Computed values

Formula; Symmetry; Theory; Remark; Formation energy [eV per atom]
cubic Rb3Bi; Fm-3m; r2SCAN+D4; doubtful: it includes the strain energy of another functional's geometry; -0.4